Q: What does r2SCAN+D3(BJ) give for Sr2H2BrI (P4mm) (remark: without LO-TO splitting)?
A: The ω_max(Γ) is 930 cm⁻¹.

Q: What does GGA-PBEsol give for MnFe (P4/mmm) (remark: doubtful)?
A: The enthalpy of mixing ΔH_mix with respect to pure Fm-3m iron and Fm-3m manganese is -33.45 meV/atom.

Task: estimate the r2SCANh result for GaAl4N5 (gallium aluminum nitride) (Imm2) (+0.5% uniaxial strain along [100]).
Answer: calculated Eg 4.47 eV

Q: What does AM05 give for InSn (Fddd)?
A: The near-Fermi-level density of states (DOS, window half-width ≈ 0.4 eV) is 0.494 states/eV per atom.